tetragonal TiZrBa₂N₄ (P4mm), C_N (next to 1 Zr), substituted fraction x = 1/16 / HSE06 hybrid DFT (remark: doubtful) / computed largest gap near E_F: 0.672 eV / net spin magnetic moment per cell: 1 μ_B
Ge5Si2 (Imma), neutral Si vacancy, 28-atom cell, Si-rich / r2SCAN+SOC (remark: doubtful: a label or description may not fit the structure that was computed) / formation energy E_f: 2.7 eV
orthorhombic Sr₃BaO₈ (Pmm2) / MGGAC / optical reflectance for 589 nm light: 6.519 % / index of refraction at 589 nm: 1.686 / extinction coefficient κ (λ = 589 nm): 0.000 / index of refraction at 193 nm: 1.845 / extinction coefficient κ (λ = 193 nm): 0.152
monoclinic Ce₂Br₅(001) surface (P2₁/m), t_film = 13.4 Å / DFT (PBEsol) / E_surf: 0.1 J/m^2
trigonal Ga₆Y₂La (P3̄1m), Ge_Ga, substituted fraction x = 1/18 / HSE06 hybrid DFT / DOS near E_F (about ±0.4 eV): 0.325 states/eV per atom
monoclinic Au₂MgF₈ (C2/m) / rVV10 (remark: without LO-TO splitting) / ω_max(Γ): 574 1/cm
cubic IrRuTaMg(110) surface (F4̄3m), t_film = 11.0 Å / r2SCAN meta-GGA / vacuum work function: 4.5 eV
monoclinic VMo₃S₄Te₄ (Pm), Cl_Te (site 3 of 4), substituted fraction x = 1/8 / PET-OMAD-S (machine-learned potential) (remark: doubtful: it includes the strain energy of another functional's geometry) / energy of substitution: -0.4 eV
Ca2LaIn9 (P4/mmm), Zn substituting for In (site 4 of 4), 1 in 18 / vdW-DF-C09 (remark: doubtful: it includes the strain energy of another functional's geometry) / energy of substitution: 0.5 eV
cubic HgNaRb₂F₆ (Fm3̄m), In_Hg, substituted fraction x = 1/4 / DFT (PBEsol) / energy of substitution: -6.0 eV
monoclinic Ga₂ZnSr₂ (C2/m), V_Ga (q = 0) (9-fold site), relative to the pure elements, supercell of 30 atoms / HSE06 hybrid DFT (remark: doubtful: it includes the strain energy of another functional's geometry) / formation energy E_f: 1.1 eV
tetragonal Hg₂RbKCs₂Te₂ (P4₂22) / HSE06 hybrid DFT / formation enthalpy: -0.8 eV per atom
galena (lead sulfide), Ru_Pb, substituted fraction x = 1/16 / r2SCAN meta-GGA / energy of substitution: 2.9 eV
rhombohedral AlLaB₂O₆ (R3̄), S_O, doped with 16.7% sulfur / r2SCAN meta-GGA / computed largest gap near E_F: 4.171 eV / computed E_gap (HOMO-LUMO): 4.171 eV
tetragonal SnPdRh₂ (I4/mmm), V_Rh (q = 0), relative to the pure elements, supercell of 32 atoms / DFT (PBEsol) / formation energy E_f: 0.6 eV
tetragonal Ga₄V₂Ca(101) surface (I4/mmm), t_film = 8.1 Å / r2SCAN meta-GGA / DOS near E_F (about ±0.2 eV): 0.579 states/eV per atom
Ti2In5 (P4/mbm), Nb substituting for In (site 2 of 2), 5% Nb / DFT (PBEsol) / DOS near E_F (about ±0.4 eV): 0.718 states/eV per atom
orthorhombic Al₈Mn₄Ca (Immm), Ca_Al (q = 0) (12-fold site), supercell size: 26 atoms / r2SCAN meta-GGA / DOS near E_F (about ±0.4 eV): 0.538 states/eV per atom / near-E_F spin polarization: -27.73 % / net spin magnetic moment per cell: 19.98 μ_B / maximum atom-resolved spin moment: 2.788 μ_B
In2Al (Fddd), neutral In vacancy (13-fold site), 36-atom cell, In-rich / r2SCAN+D3(BJ)-ATM+SOC (remark: doubtful: it includes the strain energy of another functional's geometry) / formation energy E_f: 0.5 eV
tetragonal WCo₂Si₃ (P4̄m2), Co_Si (q = 0) (site 2 of 3), supercell size: 24 atoms / CAM-B3LYP (remark: doubtful: the moment doesn't fit the electron count, so bands are partly filled on this k-mesh) / computed E_gap (HOMO-LUMO): 0.000 eV / net spin magnetic moment per cell: 2.75 μ_B / maximum atom-resolved spin moment: 2.319 μ_B
beta-tungsten monoboride, P_B, doped with 12.5% phosphorus / r2SCAN+SOC / DOS near E_F (about ±0.4 eV): 0.354 states/eV per atom
Ge2BiSb3Te8 (Cm), neutral Te vacancy (site 4 of 8), 42-atom cell, from the pure elements / r2SCAN+rVV10 / formation energy E_f: 1.7 eV
orthorhombic InNi₂La (Pmma), Ga_In, substituted fraction x = 1/8 / DFT (PBEsol) / DOS near E_F (about ±0.4 eV): 0.663 states/eV per atom
Co2Ga2Ge (P-3m1), (10-10) surface, 10.2 Å film / HISS+SOC (remark: doubtful: the cells may be in different spin or electronic states, so their differences needn't come from the stated change) / vacuum work function: 4.4 eV
tetragonal HfCo₂Si₂ (I4/mmm), Pt_Co, substituted fraction x = 1/10 / vdW-DF2 / energy of substitution: 0.2 eV
orthorhombic Cd₆Te₅Se (I222) / HSE03 / computed VBM–CBM gap: 0.8 eV
Na3Bi (P-3c1), Ge substituting for Bi, 1 in 6 / r2SCAN meta-GGA (remark: doubtful: differences from other cells or methods may come from unequal k-meshes, smearings or other settings) / maximum atom-resolved spin moment: 0.384 μ_B
monoclinic AsOF (P2₁/c), P_O, doped with 12.5% phosphorus / BEEF-vdW / computed largest gap near E_F: 1.802 eV / computed E_gap (HOMO-LUMO): 1.320 eV
hexagonal SnNiPd(101̄0) surface (P6̄2m), t_film = 12.2 Å / r2SCAN meta-GGA / E_surf: 1.5 J/m^2
orthorhombic Mg₃V₂O₈ (magnesium orthovanadate) (Cmce), Sn_V, substituted fraction x = 1/4 / DFT (PBEsol) / net spin magnetic moment per cell: 1 μ_B / maximum atom-resolved spin moment: 0.305 μ_B
Pd12CuSn6 (R-3), neutral Sn vacancy, 38-atom cell / r2SCAN meta-GGA / DOS near E_F (about ±0.4 eV): 0.363 states/eV per atom
Mo2SSe2Te (C2/m) / PET-MAD-S 1.6+D3(BJ) (machine-learned potential) / formation enthalpy: -0.7 eV per atom